DFT results

Calculations on monoclinic LiIn5Cl6 (C2/m) with r²SCAN+rVV10 yield an n-type DOS effective mass of 0.50 m_0, an electron effective density of states (Nc) at room temperature of 8.9e+18 cm^-3, an energy offset of the second conduction band from the first of 1.53 eV, a valence-band hole effective mass of 0.49 m_0, a hole DOS effective mass of 0.89 m_0 and an effective density of states for holes at room temperature of 2.1e+19 cm^-3.